LAK on r2SCAN geometries predicts that a Ga atom (bonded to 4 O; 2.53 Å from the defect) at interstitial H (charge -1; as a hydroxyl; nearest metals Ga at 2.4 Å, Ga at 2.5 Å, Zn at 2.5 Å, Zn at 3.2 Å and In at 3.4 Å) in a-InGaZnO4 at a low density of 4.75 g/cm³ (remark: such values missed their lab check; a learned potential made the glass; metals trap two of the electrons, and in HSE06 such forms are almost never as stable as charge +1; includes a lasting rearrangement of the glass) has a C_Q(⁷¹Ga) of 13.2 MHz.
DFT (r2SCAN) gives a Ga atom (bonded to 4 O; 3.82 Å from the defect) at an O vacancy holding two H (charge 0; as two H on metals; the missing O was bonded to 3 Ga; nearest metals Ga at 1.8 Å, Ga at 1.8 Å, Ga at 2.5 Å, Ga at 3.1 Å and Ga at 3.5 Å) in amorphous Ga2O3 (remark: such values missed their lab check; a learned potential made the glass) a C_Q(⁷¹Ga) of -17.1 MHz and a quadrupole asymmetry parameter η of 0.63.